DFT results

Crystal & Symmetry & Theory & Remark & ΔH_mix relative to Ta3Nb4VN8 (Cm) and Ta3Nb4VC8 (Cm) [meV per atom] \\
\hline
VNb4Ta3C5N3 & Cm & DFT-PBE & doubtful: it includes the strain energy of another functional's geometry & -21.73 \\